Cs4NaPb(N3)S3 in P1 by DFT-r2SCAN → magnetic moment 0.00 μB/atom
Mn3Pd intermetallic in No. 59 by DFT-r2SCAN → magnetic moment 0.00 μB/atom
Sr2ZnCoO4 (strontium zinc cobalt oxide) in No. 36 by r2SCAN+U → magnetic moment 0.00 μB/atom
ZnSbCl7 in No. 2 by r2SCAN+rVV10 → magnetic moment 0.00 μB/atom
BaCaPb2Sn2 in P-3m1 by DFT-r2SCAN → magnetic moment 0.00 μB/atom
PbWO3 (lead tungsten oxide) in No. 1 by r2SCAN+U → magnetic moment 0.29 μB/atom
Zr3NbC4 (zirconium niobium carbide) in No. 166 by DFT-r2SCAN → magnetic moment 0.00 μB/atom
Ba2MnF7 (barium manganese fluoride) in No. 2 by r2SCAN+U → magnetic moment 0.00 μB/atom
InWO3 (indium tungsten oxide) in No. 221 by DFT-r2SCAN → magnetic moment 0.00 μB/atom
LaMgCo2 intermetallic in No. 51 by DFT-PBEsol (remark: the magnetic order is undecided) → magnetic moment 0.51 μB/atom
Pa2OsAl3 in P63/mmc by DFT-r2SCAN → magnetic moment 0.13 μB/atom
AgAl3O5 (silver aluminum oxide) in No. 12 by DFT-r2SCAN → magnetic moment 0.00 μB/atom